DFT results

Formula; Symmetry; Case; Method; Remark; ⁹¹Zr principal hyperfine coupling constant of smallest magnitude [MHz]; A(⁹¹Zr) principal value (middle in magnitude) [MHz]; ⁹¹Zr hyperfine interaction tensor eigenvalue of greatest magnitude [MHz]
monoclinic ZrO2; P21/c; Nb on Zr's site next to interstitial F, charge +1, spin 1/2, about C1 symmetry, nucleus: Zr with 7 O at 2.07 to 2.26 Å, 2.2 Å from the atom with the most spin; HSE06; "a lower, rearranged state exists; the isotropic part is numerically unsure by about 3 MHz; the isotropic part lacks core polarization"; 8.16; 9.10; 10.3